Relaxed structures from a DFT study of interstitial He at the Si core of the 90° Shockley partial in SiC (F-43m)

They can include metastable forms and reference structures, such as a clean host or a free molecule. Learned potentials proposed many of the starting structures, and made any amorphous part.

The defect in the dipole's cell (C288HeSi288, charge +2), relaxed in r2SCAN:
577
Lattice="15.0888 -15.1411 0.0158 16.9147 15.1411 -0.0209 0 0 12.3218" pbc="T T T"
Si 17.452 -12.28 0.014
C 12.054 -10.417 0.011
C 17.393 -10.396 0.009
Si 13.834 -9.781 0.01
C 8.441 -7.886 0.018
C 20.926 -5.378 0.003
Si 22.7 -4.783 0.02
Si 6.596 -4.71 0.012
C 22.753 -2.9 0.021
C 27.846 -2.918 0.006
C 6.516 -2.804 0.009
Si 2.872 -2.197 0.013
C 2.621 -0.308 0.033
Si 0.807 0.323 0.004
Si 6.035 0.394 0.026
C 27.268 2.156 0.005
Si 29.042 2.827 -0.006
C 18.151 4.735 -0.003
C 23.548 4.68 0.028
C 12.853 4.764 -0.002
Si 25.351 5.325 0.005
Si 14.631 5.381 -0.003
Si 19.951 5.354 0.003
C 9.339 7.24 -0.004
C 14.631 7.253 0.002
C 19.965 7.253 0.001
Si 11.103 7.855 0.016
Si 16.4 7.889 -0.003
Si 21.754 7.882 0.007
C 11.081 9.714 0.045
C 16.362 9.774 -0.005
C 21.729 9.789 -0.002
Si 12.827 10.356 0.003
Si 18.126 10.408 -0.007
C 18.032 12.298 -0.014
Si 14.47 12.907 -0.018
Si 23.545 2.754 0.064
Si 24.524 -2.323 0.168
C 25.057 -0.5 0.604
C 26.591 -0.494 1.315
C 13.053 -12.937 1.547
C 14.737 -10.406 1.549
C 20.027 -10.359 1.534
Si 16.502 -9.77 1.549
C 11.129 -7.891 1.548
C 16.49 -7.884 1.544
C 21.774 -7.877 1.538
Si 12.928 -7.26 1.547
Si 23.544 -7.288 1.548
Si 18.259 -7.248 1.543
C 12.964 -5.353 1.544
C 18.291 -5.367 1.54
C 7.543 -5.308 1.55
Si 20.067 -4.75 1.543
Si 9.36 -4.694 1.521
Si 14.772 -4.735 1.542
C 20.149 -2.868 1.536
C 9.392 -2.77 1.476
C 14.876 -2.837 1.54
Si 11.315 -2.196 1.529
Si 16.7 -2.206 1.533
C 22.172 -0.382 1.486
C 11.641 -0.275 1.535
C 16.933 -0.318 1.52
Si 18.766 0.312 1.494
Si 30.173 0.311 1.512
Si 13.504 0.353 1.544
Si 8.431 0.53 1.466
C 3.258 2.233 1.538
C 13.634 2.23 1.533
C 18.958 2.2 1.524
C 8.414 2.33 1.503
Si 20.797 2.804 1.53
Si 4.968 2.921 1.527
Si 15.432 2.859 1.534
C 15.49 4.739 1.537
C 20.844 4.708 1.541
C 26.243 4.663 1.539
C 10.206 4.774 1.534
Si 6.688 5.416 1.513
Si 11.981 5.381 1.545
Si 17.276 5.371 1.537
C 22.664 7.248 1.549
C 17.288 7.26 1.539
Si 13.745 7.873 1.545
Si 19.07 7.89 1.539
C 13.712 9.747 1.546
C 19.04 9.788 1.536
Si 15.461 10.395 1.536
Si 20.818 10.427 1.537
C 15.371 12.279 1.524
Si 17.108 12.929 1.525
C 16.891 14.821 1.52
Si 14.811 -12.295 1.552
Si 11.13 -9.81 1.553
Si 7.54 -7.245 1.56
C 23.542 -5.444 1.556
Si 25.292 -4.836 1.623
C 3.825 -2.811 1.559
Si 21.926 -2.271 1.55
Si 26.966 -2.329 1.553
Si 5.602 -2.152 1.575
C 5.336 -0.254 1.61
Si 3.463 0.351 1.566
Si 26.269 2.724 1.552
Si 10.19 2.933 1.552
Si 22.653 5.323 1.567
C 11.982 7.238 1.553
C 25.264 -2.995 1.713
C 24.384 2.106 1.655
Si 23.922 0.232 1.867
Si 8.585 -2.151 3.05
C 9.098 -0.299 2.969
C 29.28 -0.337 3.012
Si 21.343 0.269 3.015
Si 27.402 0.263 2.963
C 15.714 -12.926 3.091
Si 17.457 -12.281 3.098
C 12.05 -10.425 3.09
C 17.393 -10.4 3.089
Si 13.832 -9.785 3.088
Si 19.142 -9.752 3.086
C 8.441 -7.889 3.097
C 13.822 -7.888 3.085
C 19.13 -7.884 3.083
Si 15.606 -7.258 3.084
Si 20.892 -7.267 3.081
Si 10.236 -7.245 3.088
C 15.645 -5.366 3.08
C 20.903 -5.413 3.082
C 10.256 -5.315 3.078
Si 22.669 -4.843 3.089
Si 6.647 -4.655 3.097
Si 12.078 -4.716 3.084
Si 17.432 -4.736 3.079
C 22.676 -3.018 3.086
C 27.849 -2.904 3.101
C 12.158 -2.802 3.088
C 17.534 -2.848 3.074
C 6.645 -2.672 3.097
Si 2.864 -2.199 3.093
Si 14.022 -2.202 3.081
Si 19.328 -2.223 3.072
C 2.628 -0.306 3.091
C 14.259 -0.312 3.091
C 19.546 -0.335 3.051
Si 0.819 0.324 3.073
Si 16.101 0.327 3.071
Si 10.852 0.369 3.1
C 11.008 2.24 3.069
C 16.277 2.212 3.07
C 21.657 2.156 3.093
C 27.244 2.162 3.064
C 5.812 2.366 3.08
Si 18.088 2.842 3.068
Si 29.032 2.816 3.061
Si 12.79 2.867 3.081
Si 7.551 2.99 3.064
C 12.841 4.737 3.08
C 18.155 4.735 3.074
C 23.545 4.679 3.128
C 7.572 4.822 3.054
Si 25.351 5.321 3.087
Si 9.338 5.407 3.077
Si 14.619 5.368 3.08
Si 19.956 5.357 3.08
C 14.626 7.245 3.082
C 9.338 7.253 3.079
C 19.975 7.263 3.079
Si 11.106 7.851 3.101
Si 16.396 7.884 3.079
Si 21.769 7.899 3.086
C 11.091 9.7 3.127
C 16.359 9.77 3.076
C 21.76 9.827 3.077
Si 12.827 10.36 3.093
Si 18.123 10.406 3.074
C 18.027 12.296 3.066
Si 14.465 12.916 3.056
Si 5.994 0.523 3.209
Si 23.534 2.755 3.184
Si 24.358 -2.347 3.265
C 23.845 -0.513 3.729
Si 8.109 0.52 4.314
C 22.305 -0.502 4.401
C 26.735 -0.381 4.547
C 13.038 -12.94 4.623
Si 14.805 -12.301 4.63
C 14.733 -10.411 4.63
C 20.025 -10.357 4.637
Si 11.149 -9.787 4.631
Si 16.499 -9.773 4.63
C 11.14 -7.878 4.626
C 16.487 -7.887 4.625
C 21.775 -7.872 4.624
Si 12.934 -7.254 4.624
Si 18.256 -7.252 4.623
Si 23.545 -7.277 4.637
Si 7.542 -7.242 4.638
C 12.97 -5.353 4.618
C 18.286 -5.374 4.621
C 23.544 -5.427 4.642
C 7.548 -5.306 4.636
Si 20.06 -4.764 4.62
Si 9.363 -4.681 4.631
Si 14.775 -4.734 4.618
C 20.136 -2.892 4.616
C 3.81 -2.83 4.626
C 14.882 -2.841 4.613
C 9.402 -2.745 4.634
Si 21.908 -2.327 4.608
Si 26.961 -2.272 4.631
Si 5.575 -2.153 4.635
Si 11.292 -2.161 4.649
Si 16.699 -2.206 4.612
C 16.928 -0.319 4.606
Si 3.418 0.341 4.648
Si 13.431 0.343 4.643
Si 18.742 0.317 4.594
Si 30.153 0.309 4.572
C 3.25 2.231 4.627
C 13.632 2.221 4.615
C 18.945 2.205 4.611
C 8.431 2.328 4.567
Si 20.776 2.819 4.617
Si 26.339 2.804 4.637
Si 4.964 2.921 4.635
Si 10.191 2.916 4.611
Si 15.425 2.851 4.613
C 15.49 4.735 4.617
C 20.837 4.719 4.625
C 26.279 4.709 4.622
C 10.211 4.772 4.609
Si 22.647 5.337 4.648
Si 6.688 5.417 4.607
Si 11.983 5.378 4.626
Si 17.275 5.367 4.616
C 11.985 7.238 4.636
C 17.288 7.256 4.618
C 22.663 7.257 4.63
Si 13.748 7.871 4.625
Si 19.069 7.886 4.619
C 13.716 9.742 4.626
C 19.037 9.781 4.614
Si 15.462 10.397 4.615
Si 20.813 10.418 4.616
C 15.371 12.286 4.602
Si 17.11 12.931 4.603
C 16.893 14.824 4.587
Si 25.301 -4.823 4.681
C 25.279 -2.974 4.737
C 5.18 -0.279 4.683
C 11.569 -0.27 4.68
C 24.557 2.14 4.74
Si 24.989 0.258 4.952
C 7.816 -0.286 5.987
Si 21.516 0.26 6.043
Si 19.339 -2.22 6.147
Si 8.317 -2.15 6.108
C 14.295 -0.315 6.147
C 19.633 -0.337 6.094
C 29.364 -0.34 6.128
Si 16.098 0.325 6.141
Si 27.568 0.262 6.081
C 21.689 2.158 6.134
Si 7.577 2.946 6.122
C 7.575 4.796 6.134
Si 9.34 5.397 6.149
C 18.033 12.299 6.147
Si 14.471 12.908 6.143
C 15.708 -12.927 6.173
Si 17.452 -12.282 6.178
C 12.054 -10.418 6.172
C 17.392 -10.396 6.171
Si 13.834 -9.781 6.171
Si 19.141 -9.737 6.169
C 8.442 -7.884 6.179
C 13.823 -7.885 6.166
C 19.135 -7.866 6.165
Si 15.607 -7.256 6.165
Si 10.241 -7.249 6.167
Si 20.902 -7.246 6.164
C 15.644 -5.364 6.16
C 20.926 -5.377 6.165
C 10.272 -5.333 6.155
Si 22.7 -4.783 6.181
Si 6.598 -4.702 6.175
Si 12.09 -4.723 6.158
Si 17.433 -4.734 6.159
C 22.753 -2.899 6.181
C 27.846 -2.916 6.167
C 6.526 -2.806 6.172
C 12.195 -2.826 6.152
C 17.538 -2.844 6.153
Si 2.874 -2.198 6.176
Si 14.036 -2.201 6.153
C 2.627 -0.308 6.196
Si 0.812 0.323 6.167
Si 6.042 0.367 6.195
C 16.277 2.212 6.151
C 27.268 2.156 6.166
C 5.87 2.259 6.154
C 11.069 2.347 6.152
Si 18.083 2.845 6.15
Si 23.545 2.755 6.224
Si 29.043 2.827 6.156
Si 12.825 2.905 6.156
C 18.152 4.734 6.158
C 23.548 4.681 6.189
C 12.865 4.766 6.162
Si 25.351 5.326 6.166
Si 14.631 5.382 6.16
Si 19.951 5.355 6.163
C 9.338 7.246 6.156
C 14.635 7.256 6.164
C 19.966 7.253 6.162
Si 11.103 7.858 6.178
Si 16.401 7.89 6.159
Si 21.755 7.884 6.168
C 11.081 9.717 6.206
C 16.364 9.776 6.156
C 21.731 9.788 6.158
Si 12.828 10.358 6.164
Si 18.127 10.409 6.154
Si 24.524 -2.322 6.329
Si 10.912 0.504 6.291
C 25.058 -0.5 6.765
Si 8.813 0.512 7.344
C 26.591 -0.494 7.476
C 9.412 -2.731 7.616
C 22.171 -0.381 7.646
C 8.447 2.322 7.639
C 13.053 -12.937 7.709
Si 14.812 -12.296 7.714
C 14.737 -10.407 7.711
C 20.029 -10.365 7.697
Si 11.13 -9.81 7.713
Si 16.502 -9.77 7.71
C 11.13 -7.891 7.708
C 16.49 -7.883 7.706
C 21.774 -7.877 7.7
Si 12.93 -7.261 7.706
Si 23.544 -7.287 7.709
Si 7.544 -7.237 7.721
Si 18.258 -7.247 7.705
C 12.968 -5.357 7.702
C 18.291 -5.366 7.702
C 23.542 -5.443 7.718
C 7.551 -5.299 7.71
Si 9.367 -4.67 7.672
Si 14.774 -4.735 7.7
Si 20.066 -4.749 7.704
C 20.148 -2.867 7.696
C 3.827 -2.814 7.719
C 14.883 -2.839 7.695
Si 21.925 -2.27 7.711
Si 26.966 -2.328 7.714
Si 5.608 -2.151 7.734
Si 11.339 -2.157 7.674
Si 16.703 -2.204 7.691
C 11.766 -0.301 7.726
C 16.945 -0.317 7.672
Si 3.479 0.346 7.733
Si 13.512 0.331 7.698
Si 18.77 0.313 7.65
Si 30.175 0.311 7.673
C 3.259 2.229 7.7
C 13.648 2.22 7.694
C 18.961 2.201 7.683
Si 26.269 2.724 7.712
Si 20.798 2.805 7.691
Si 4.975 2.908 7.685
Si 15.431 2.855 7.693
Si 10.198 2.958 7.68
C 15.495 4.738 7.699
C 20.846 4.71 7.701
C 26.243 4.664 7.7
C 10.218 4.8 7.697
Si 22.654 5.326 7.727
Si 6.69 5.412 7.673
Si 11.989 5.389 7.7
Si 17.277 5.371 7.698
C 11.988 7.246 7.714
C 17.29 7.26 7.7
C 22.667 7.252 7.71
Si 13.748 7.878 7.705
Si 19.071 7.891 7.7
C 13.714 9.751 7.707
C 19.041 9.787 7.697
Si 15.463 10.397 7.696
Si 20.82 10.427 7.697
C 15.373 12.281 7.685
Si 17.11 12.93 7.686
C 16.895 14.821 7.683
Si 25.292 -4.835 7.784
C 5.342 -0.259 7.788
C 24.384 2.107 7.816
C 25.263 -2.994 7.874
Si 23.921 0.232 8.027
C 9.11 -0.277 9.083
Si 27.402 0.264 9.123
Si 13.832 -9.785 9.249
Si 19.144 -9.754 9.244
C 13.822 -7.888 9.246
C 19.13 -7.885 9.244
Si 15.606 -7.257 9.245
Si 20.892 -7.268 9.241
Si 10.236 -7.241 9.245
C 15.644 -5.365 9.242
C 20.902 -5.414 9.244
C 10.258 -5.308 9.232
Si 12.084 -4.72 9.238
Si 17.431 -4.734 9.241
C 22.676 -3.018 9.247
C 12.177 -2.816 9.233
C 17.534 -2.845 9.235
Si 14.039 -2.2 9.235
Si 19.328 -2.221 9.234
Si 8.597 -2.114 9.189
C 14.326 -0.314 9.238
C 19.546 -0.333 9.212
C 29.281 -0.337 9.172
Si 0.824 0.324 9.237
Si 16.13 0.326 9.228
Si 21.343 0.27 9.176
Si 10.886 0.358 9.212
C 11.017 2.242 9.213
C 16.288 2.213 9.231
C 27.244 2.162 9.225
C 5.825 2.348 9.237
Si 18.094 2.845 9.228
Si 29.032 2.817 9.222
Si 12.795 2.866 9.222
Si 7.569 2.961 9.179
C 12.846 4.739 9.239
C 18.159 4.737 9.236
C 7.577 4.807 9.207
Si 25.352 5.323 9.247
Si 9.338 5.41 9.229
Si 14.622 5.37 9.236
Si 19.958 5.358 9.241
C 14.628 7.247 9.243
C 9.337 7.256 9.242
C 19.976 7.265 9.24
Si 16.397 7.885 9.239
Si 21.771 7.901 9.246
C 16.36 9.771 9.236
C 21.763 9.829 9.238
Si 18.124 10.406 9.234
C 18.028 12.296 9.227
Si 14.466 12.917 9.216
C 15.716 -12.927 9.253
Si 17.46 -12.283 9.257
C 12.05 -10.424 9.251
C 17.394 -10.401 9.251
C 8.442 -7.887 9.258
Si 22.669 -4.843 9.251
Si 6.651 -4.647 9.255
C 27.849 -2.903 9.262
C 6.649 -2.671 9.256
Si 2.867 -2.2 9.252
C 2.636 -0.307 9.259
C 21.658 2.157 9.254
Si 23.534 2.756 9.345
C 23.545 4.68 9.289
Si 11.107 7.853 9.259
C 11.091 9.701 9.288
Si 12.827 10.361 9.253
Si 24.357 -2.347 9.426
Si 6.024 0.502 9.382
C 23.844 -0.513 9.89
Si 8.128 0.532 10.431
C 22.305 -0.501 10.563
C 26.735 -0.381 10.708
Si 30.152 0.308 10.732
C 8.433 2.335 10.721
Si 10.179 2.92 10.727
C 16.891 14.823 10.747
C 13.038 -12.94 10.784
Si 14.805 -12.301 10.79
C 14.733 -10.41 10.791
C 20.028 -10.36 10.794
Si 11.148 -9.787 10.791
Si 16.499 -9.773 10.789
C 11.139 -7.876 10.785
C 16.487 -7.886 10.786
C 21.776 -7.877 10.783
Si 12.934 -7.255 10.785
Si 18.256 -7.252 10.783
Si 23.545 -7.278 10.797
Si 7.542 -7.242 10.799
C 12.97 -5.353 10.78
C 18.286 -5.373 10.782
C 23.544 -5.428 10.804
C 7.547 -5.306 10.796
Si 20.06 -4.764 10.781
Si 25.301 -4.824 10.842
Si 9.362 -4.682 10.783
Si 14.775 -4.734 10.781
C 20.135 -2.891 10.778
C 3.81 -2.83 10.787
C 14.883 -2.839 10.778
C 9.398 -2.75 10.781
Si 21.908 -2.327 10.769
Si 26.96 -2.272 10.791
Si 5.574 -2.157 10.788
Si 11.322 -2.194 10.773
Si 16.703 -2.204 10.776
C 11.652 -0.279 10.78
C 16.939 -0.317 10.775
Si 3.425 0.34 10.816
Si 13.517 0.349 10.758
Si 18.748 0.317 10.759
C 3.256 2.23 10.788
C 13.639 2.229 10.771
C 18.948 2.206 10.774
Si 20.778 2.82 10.779
Si 26.339 2.804 10.798
Si 4.97 2.92 10.78
Si 15.437 2.858 10.769
C 15.492 4.739 10.777
C 20.838 4.72 10.786
C 26.279 4.709 10.783
C 10.213 4.771 10.766
Si 22.647 5.337 10.809
Si 6.693 5.41 10.756
Si 11.981 5.381 10.775
Si 17.278 5.37 10.776
C 11.985 7.238 10.795
C 17.288 7.257 10.779
C 22.663 7.257 10.791
Si 13.747 7.871 10.783
Si 19.07 7.887 10.78
C 13.716 9.742 10.786
C 19.037 9.781 10.774
Si 15.462 10.397 10.775
Si 20.814 10.418 10.775
C 15.371 12.286 10.763
Si 17.109 12.931 10.764
C 25.278 -2.974 10.899
C 5.197 -0.286 10.856
C 24.557 2.14 10.901
Si 24.989 0.258 11.113
C 7.938 -0.26 12.22
Si 21.516 0.26 12.206
Si 27.567 0.262 12.242
C 15.709 -12.926 12.333
Si 19.141 -9.736 12.325
C 13.822 -7.884 12.328
C 19.135 -7.866 12.324
Si 10.239 -7.251 12.327
Si 15.606 -7.256 12.326
Si 20.903 -7.248 12.322
C 15.643 -5.363 12.323
C 10.268 -5.334 12.315
Si 12.086 -4.729 12.32
Si 17.432 -4.734 12.322
C 12.185 -2.822 12.316
C 17.537 -2.844 12.317
Si 8.298 -2.195 12.282
Si 14.036 -2.205 12.317
Si 19.339 -2.22 12.31
He 10.025 -1.07 12.287
C 14.287 -0.31 12.317
C 19.633 -0.337 12.26
C 29.362 -0.341 12.288
Si 16.106 0.327 12.309
Si 11.236 0.564 12.311
C 16.275 2.214 12.314
C 21.689 2.157 12.296
C 5.868 2.269 12.315
C 11.03 2.333 12.305
Si 18.085 2.846 12.312
Si 12.842 2.917 12.31
Si 7.573 2.954 12.262
C 7.576 4.795 12.296
Si 9.339 5.393 12.305
